Within HSE06, V_O near the interfaces of a HfO2/SiO2 bilayer on Si(001) (2.8 Å into the amorphous HfO2 from interface 3, the second interface of SiO2 with HfO2, at a site bonded to 4 Hf) (remark: one site in one model; this method missed its lab check) is found to have an A_iso(177Hf) of the atom with the highest spin population, q = +1 of 123.9 MHz.
an O monovacancy near the interface of HfO2-capped, Ga-terminated GaAs(001) (2.3 Å into the amorphous HfO2 from interface 2, the lower cation-terminated (001) face of GaAs against HfO2, at a site bonded to 3 Hf) was studied in HSE06 (remark: one site in one model; the defect moves or rebonds away from this site; a charge may be bound only by the small cell; this method missed its lab check), where its A_iso(177Hf) of the atom with the highest spin population, q = +1 equals 177.2 MHz.
V_O with 2 added H near the a-La2O3/a-HfO2 interface (0.5 Å into the amorphous HfO2 from interface 1) was studied in HSE06 (remark: one site in one model; the passivant doesn't stay bonded at the defect; its depth differs with its charge; this method missed its lab check), where its A_iso(177Hf) of the atom with the highest spin population, q = +3 equals 198.8 MHz.
Within HSE06, H_i near the o-HfO2(100)/a-SiO2 interface (0.9 Å into the amorphous SiO2 from interface 1, bonded to 1 O at charge +1, bonded to 1 Si at charge -1) (remark: one site in one model; the H stays a proton, with its electrons on the stack's own atoms; this method missed its lab check) is found to have an A_iso(177Hf) of the atom with the highest spin population, q = 0 of 152.8 MHz.